When CoSi₂Zr₃ in Pnma, no. 62 is calculated with DFT-r2SCAN, the volume is 17.7 Å³/atom.

We ran DFT-r2SCAN on CoIr₈Rh₂ in C2/m, no. 12 and found that its volume is 13.9 Å³/atom.

When C₂Hf₂Ti in C2/m, no. 12 is calculated with DFT-r2SCAN, the volume is 14.0 Å³/atom.

We ran DFT-r2SCAN on CN₅Ta₆ in Amm2, no. 38 and found that its volume is 11.5 Å³/atom.

We ran DFT-PBEsol on Ba2TlPCl2 in P-6m2 and found that its volume is 33.3 Å³/atom.

When Te4AsP3S2 in Cm is calculated with PET-OMAD-S+D3(BJ) (machine-learned potential) (remark: doubtful: it relaxed to a cell whose proportions differ from the given one's by over 8%), the volume is 21.6 Å³/atom.

We ran DFT-r2SCAN on FHSr in P4/nmm, no. 129 and found that its volume is 16.5 Å³/atom.

We ran DFT-PBEsol on CdNa₂S₂Se₂Si in C2, no. 5 and found that its volume is 21.9 Å³/atom.